{"formula": "Al1 Hf5 Hg4", "sg": "P4/mmm", "case": "using the Hf₅Zn₄Al cell parameters", "xc": "r2SCAN", "mean distance to the nearest neighbour [Å]": 2.836, "mean distance from the Hg site to its first shell of neighbours [Å]": 2.984}
{"formula": "VCuSn2", "sg": "P4/mmm", "xc": "HSE06", "remark": "not the ground state; doubtful", "density of states within about 0.2 eV of the Fermi level [states/eV per atom]": 0.471, "mean Fermi velocity [10⁵ m/s]": 8.189}
{"formula": "SrCaAg2AsP", "sg": "P-3m1", "case": "+3% biaxial strain in the (0001) plane", "xc": "N12", "energy relative to the unstrained cell [meV/atom]": 19.34, "mean in-plane stress, positive in tension [GPa]": 4.489}
{"formula": "S3 Sb2", "case": "nanosheet, uniaxial strain of -0.8% parallel to the shortest primitive vector", "xc": "r2SCAN", "transverse strain in the plane [%]": 0.571}